Computed values

Formula; Case; Theory; Remark; Core-level Hf 4f7/2 binding energy (from the vacuum level of the adsorbate-free surface, calibrated to one measured line) [eV]
amorphous SiO2 with 4.1 OH per nm²; "Hf atom (in H2HfO2; bonded to 2 O, and to 3 O of the surface) of the adsorbed product of the step O-H* + O-Hf(OH)3* → (O)2Hf(OH)2* + H2O (earlier: HfCl4 binds at O-H and loses Cl as HCl, then H2O replaces the grafted group's Cl with OH, releasing HCl (three times)), coverage 0.69 per nm²"; HSE06 ΔSCF on r2SCAN+rVV10 geometries; "its lab check passed, but had no case like this; one small patch, and a learned potential made the glass; the surface is metastable, as it has a lower form; its calibration, in a metal, may not carry over; the product may have lower forms; less sure for a transition metal in a compound"; 23.11